DFT results

formula; symmetry; method; cell volume per atom [Å³ per atom]
Ca₂Mg₃Ga; Cm, no. 8; r2SCAN meta-GGA; 27.0
Li3Mn2PuS6; C2/m; r2SCAN meta-GGA; 18.0
RbLi₂CeI₆; R3, no. 146; r2SCAN+U; 40.3
Pd4Cu4Au; I4/mmm; r2SCAN meta-GGA; 13.8
C32H24Br4N8O10Zn; P-1; r2SCAN+rVV10; 10.5
Sr₃Rh₂Sn₄; C2/m, no. 12; r2SCAN meta-GGA; 27.3
Sc₂ZrNiAu₂Al₃; Amm2, no. 38; r2SCAN meta-GGA; 17.6
Sc5HfIn2; Pbam; r2SCAN meta-GGA; 22.9
BaThBr₆; Pmma, no. 51; r2SCAN+rVV10; 31.0
Hf₄TiCu; P4/mmm, no. 123; r2SCAN meta-GGA; 19.8
Ta₅WMn₄; P4/mmm, no. 123; r2SCAN meta-GGA; 14.7
Zr₃RhIrAuZn₃; P6̄, no. 174; r2SCAN meta-GGA; 17.2
CaAg₄Al₈Si; P4mm, no. 99; r2SCAN meta-GGA; 18.8
BaRu(AsO₄)₂; P3̄, no. 147; r2SCAN meta-GGA; 14.1
copper(II) hexafluorotitanate (CuTiF₆); I4/mmm, no. 139; r2SCAN meta-GGA; 14.6
FeCoB; Pnma, no. 62; r2SCAN meta-GGA; 9.1
Mg2PdF8; C2/m; r2SCAN meta-GGA; 11.6
Cs₃Na₂LaBr₉; P3̄m1, no. 164; r2SCAN+rVV10; 36.8
Cu₃ZnAl₂; Imma, no. 74; r2SCAN meta-GGA; 12.7
Ag₃Zn₇Ga₂; P2/m, no. 10; r2SCAN meta-GGA; 16.0
La₂Pd₂GeSb; P6̄m2, no. 187; r2SCAN meta-GGA; 24.5
YNi2Zn; Pmma; r2SCAN meta-GGA; 15.9
Rb₃NiO₃; C2/m, no. 12; r2SCAN+U; 19.7
Ag₂Pd₃O₈; C2/m, no. 12; r2SCAN meta-GGA; 12.4
Ba8PdN2; C2/m; r2SCAN+rVV10; 50.5
InZr₄Se₈; R3̄m, no. 166; r2SCAN+rVV10; 27.6
Ba₂PdPt₃; R3̄m, no. 166; r2SCAN meta-GGA; 21.3
CaTiTeO₆; P3̄1c, no. 163; r2SCAN meta-GGA; 12.8
Rb2Cu2SeS; Amm2; r2SCAN+rVV10; 30.5
VCoB; Pmma, no. 51; r2SCAN meta-GGA; 9.4
Sr₃ZrV₂O₉; C2, no. 5; r2SCAN+U; 12.4
ScNiRu₂C; P4/mmm, no. 123; r2SCAN meta-GGA; 12.7